First-principles data

Calculations on Pt2SeS (Fmmm) with RPA@r2SCAN yield a mixing energy relative to PtS and PtSe in the P42/mmc structure of 13.70 meV atom⁻¹.